At the optB88-vdW level, MgZn2STeSe (C2) (remark: doubtful: it includes the strain energy of another functional's geometry) shows a MgZn2SSe2–MgZn2STe2 mixing energy (Imm2 endmembers as reference) of 6.944 meV atom⁻¹.